According to r²SCAN+rVV10, a neutral S antisite on the W site (site 1 of 2) in NbW2MoS8 (No. 25) (24-atom cell) has a DOS within ~0.4 eV of EF of 0.365 states/eV per atom.
According to r²SCAN+SOC, TaSe2 (P-6m2) has a DOS within ~0.4 eV of EF of 0.600 states/eV per atom.
According to r²SCAN, a substitutional Hf impurity at the Ta site (next to 4 Ir and 4 Mo) in Ta4Mo3Ir (No. 47) (25% Hf) has a lattice constant a of 3.223 angstrom, a lattice constant b of 4.543 angstrom, a unit-cell edge length c of 9.161 angstrom, an average nearest-neighbor distance at the 8-coordinate dopant site of 2.802 angstrom and a volumetric strain based on volume per atom of 1.725 %.
At the MACE-MPA-0 (machine-learned potential) level, MoCo5 (10-10) (No. 189) (3.8 Å film) shows an E_surf of 2.71 J/m².
According to r²SCAN, InGa3AlP5 (100) (No. 44) (5.9 Å film) has an ionisation energy of 5.50 eV.
According to GGA-PBEsol, K2CdSiTe4 (100) (No. 121) (8.5 Å film) has an E_surf of 0.21 J/m².
According to GGA-PBEsol, the (010) surface of Ga5Ge (Cmmm) (11.9 Å film) (remark: doubtful) has a DOS within ~0.2 eV of EF of 0.409 states/eV per atom.
At the GGA-PBEsol level, the neutral La vacancy (next to 2 C and 4 Se) in La4CSe3 (No. 13) (32-atom cell) shows a DOS within ~0.4 eV of EF of 0.329 states/eV per atom.
At the HSE level, a substitutional Pd impurity at the Zn site (6-fold site) in SrZn5 (No. 191) (1 in 30) shows a DOS within ~0.4 eV of EF of 0.346 states/eV per atom.
At the MS-PBEl level, a substitutional Mo impurity at the Cu site in PtCu3 (No. 221) (1 in 24) shows a DOS within ~0.4 eV of EF of 0.409 states/eV per atom.
At the HSE level, the (11-20) surface of LiSnBr3 (R3c) (3.6 Å film) shows a calculated band gap of 4.32 eV.
According to r²SCAN+rVV10, CaNiSb2 (100) (No. 129) (8.6 Å film) has an E_surf of 0.79 J/m².